First-principles data

Task: estimate the MACE-MPA-0 (machine-learned potential) result for a neutral tin vacancy (V_Sn) (site 4 of 6) in Sn₆GeSi₅ (space group P3m1) (36-atom cell, chemical potentials of the pure elements).
Answer: defect formation enthalpy ΔH_f 0.23 eV

Q: What does DFT (LDA) give for a neutral tin antisite on the hafnium site (Sn_Hf) (next to 5 Se and 1 Te) in Hf₂SnSe₅Te (space group Cm) (27-atom cell, chemical potentials of the pure elements) (remark: doubtful: it includes the strain energy of another functional's geometry)?
A: The defect formation enthalpy ΔH_f is 3.07 eV.

Task: estimate the BLYP result for neutral interstitial gallium (Gaᵢ) in Ga₂PSb (space group P1) (24-atom cell, chemical potentials of the pure elements) (remark: doubtful: it includes the strain energy of another functional's geometry).
Answer: defect formation enthalpy ΔH_f 2.80 eV

Task: estimate the DFT (LDA) result for a neutral calcium vacancy (V_Ca) in CaAl₂As₂ (space group R3̄m) (65-atom cell, chemical potentials of the pure elements) (remark: doubtful: it includes the strain energy of another functional's geometry).
Answer: defect formation enthalpy ΔH_f 3.38 eV

Task: estimate the r2SCAN+D4 result for neutral interstitial arsenic (Asᵢ) in As (space group P3̄m1) (36-atom cell, chemical potentials of the pure elements).
Answer: defect formation enthalpy ΔH_f 1.98 eV

Q: What does DFT-PBEsol give for a neutral Mo vacancy in WMoGe2Si2 (space group P4/mmm) (24-atom cell, from the pure elements)?
A: The defect formation enthalpy ΔH_f is 2.95 eV.

Task: estimate the r2SCAN+SOC result for a neutral Ga vacancy (5-fold site) in BaGa3Si (space group I4mm) (45-atom cell, from the pure elements) (remark: doubtful: it includes the strain energy of another functional's geometry).
Answer: defect formation enthalpy ΔH_f 1.38 eV

Q: What does r2SCAN+D3(BJ) give for a neutral nitrogen antisite on the gallium site (N_Ga) (site 1 of 3) in Ga₃Al₃NAs₅ (space group Pm) (24-atom cell, chemical potentials of the pure elements)?
A: The defect formation enthalpy ΔH_f is 4.20 eV.

Task: estimate the rVV10 result for a neutral W vacancy in MnWN2 (space group P63/mmc) (32-atom cell, from the pure elements) (remark: doubtful: it includes the strain energy of another functional's geometry).
Answer: defect formation enthalpy ΔH_f 0.37 eV

Task: estimate the DFT-HSE06 result for a neutral O interstitial in Zr8C4O (space group P-4m2) (26-atom cell, from the pure elements) (remark: doubtful: it includes the strain energy of another functional's geometry).
Answer: defect formation enthalpy ΔH_f -5.42 eV

Q: What does DFT-PBEsol give for a neutral fluorine vacancy (V_F) in BaBe₂ZnB₂O₆F₂ (space group P3̄) (42-atom cell, chemical potentials of the pure elements)?
A: The defect formation enthalpy ΔH_f is 6.50 eV.

Task: estimate the DFT-HSE06 result for a neutral tin antisite on the germanium site (Sn_Ge) (site 6 of 6) in SnGe₃ (space group C2/m) (supercell size: 32 atoms, chemical potential limit: Sn-rich) (remark: doubtful: it includes the strain energy of another functional's geometry).
Answer: defect formation enthalpy ΔH_f 0.19 eV